Computed values

Within r2SCAN + SOC, holes in YGa2BO6 [C2/c] is found to have a highest power factor over relaxation time (300 K) of 11 ×10¹⁰ W/(m K² s), a highest power factor over relaxation time (600 K) of 19 ×10¹⁰ W/(m K² s) and a highest power factor over relaxation time (900 K) of 21 ×10¹⁰ W/(m K² s).
GeS2 [#122] was studied in hybrid DFT (HSE06), where its electronic permittivity equals 5.07, its refractive index equals 2.25, its birefringence equals 0.037, its reflectance below the gap equals 0.148 and its electronic polarisability equals 9.99 Å³ per formula unit. Experiment gives GeS2 (amorphous) a refractive index of 2.2 (at 589 nm).